Calculated properties

compound; space group; case; method; result
La₂GaAlO₆ (lanthanum gallium aluminum oxide); C2/m; (001) biaxial strain, ε = +1%; SevenNet-0 (machine-learned potential); "E_strain 2.215 meV per atom; average in-plane normal stress (+ tensile, − compressive) 3.014 GPa"
TaWMoP₃ (tantalum tungsten molybdenum phosphide); P3m1; +4.5% strain applied along the [0001] axis; DFT-LDA; "E_strain 31.37 meV per atom; σ_uniaxial (tensile > 0) 15.47 GPa"
α-cristobalite germania; -; (001) biaxial strain, ε = -1%; MACE-MPA-0 (machine-learned potential); "E_strain 0.494 meV per atom; average in-plane normal stress (+ tensile, − compressive) -0.502 GPa"
NaLaTi2O6; I-42m; -2.4% biaxial strain in the (001) plane; MS2; "E_strain 15.10 meV per atom; average in-plane normal stress (+ tensile, − compressive) -8.832 GPa"
hafnium titanate; Pmmm; -3.6% strain applied along the [100] axis; CHGNet 0.3.0 (machine-learned potential); "E_strain 15.43 meV per atom; σ_uniaxial (tensile > 0) -11.52 GPa"
antimony triselenide; Pnma; +1.5% strain applied along the [010] axis; MACE-MPA-0+D3(BJ) (machine-learned potential); "E_strain 0.751 meV per atom; σ_uniaxial (tensile > 0) 0.574 GPa"
SnGeSeTe; Amm2; (001) plane strained biaxially by -2.25%, remaining dimensions unchanged; DFT (PBEsol); "E_strain 14.37 meV per atom; average in-plane normal stress (+ tensile, − compressive) -4.027 GPa"
Hg3STe2; P3m1; -0.75% uniaxial strain along [0001]; PBE+D3; "E_strain 0.284 meV per atom; σ_uniaxial (tensile > 0) -0.366 GPa"
Pb₂SnTiO₆ (lead tin titanium oxide); I4/m; (100) plane strained biaxially by +2%, remaining dimensions unchanged; PET-MAD-S 1.6 (machine-learned potential); "E_strain 12.16 meV per atom; average in-plane normal stress (+ tensile, − compressive) 7.190 GPa"
Li₂TaNbO₆ (lithium tantalum niobium oxide); R3̄; (112̄0) biaxial strain, ε = -3%; DFT (PBE); "E_strain 21.62 meV per atom; average in-plane normal stress (+ tensile, − compressive) -10.67 GPa"
MgScAlO₄ (magnesium scandium aluminum oxide); R3m; -1.6% strain applied along the [112̄0] axis; DFT (PBEsol); "E_strain 1.849 meV per atom; σ_uniaxial (tensile > 0) -3.300 GPa"
sodium niobate; R3m; (0001) biaxial strain, ε = +0.75%; DFT (PBE); "E_strain 1.089 meV per atom; average in-plane normal stress (+ tensile, − compressive) 1.870 GPa"
niobium oxide arsenate; P4/nmm; +2% strain applied along the [110] axis; DFT (PBE); "E_strain 2.181 meV per atom; σ_uniaxial (tensile > 0) 2.694 GPa"
gallium nitride; -; (112̄0) biaxial strain, ε = +1.5%; MACE-MPA-0+D3(BJ) (machine-learned potential); "E_strain 5.615 meV per atom; average in-plane normal stress (+ tensile, − compressive) 5.217 GPa"
CdZnTe₂ (cadmium zinc telluride); P4̄m2; (001) biaxial strain, ε = -1%; bond-order (force field); "E_strain 0.942 meV per atom; average in-plane normal stress (+ tensile, − compressive) -0.495 GPa"
Sc5Al3N8; Pm; -0.8% biaxial strain in the (001) plane; PET-OMat-S (machine-learned potential); "E_strain 2.105 meV per atom; average in-plane normal stress (+ tensile, − compressive) -4.109 GPa"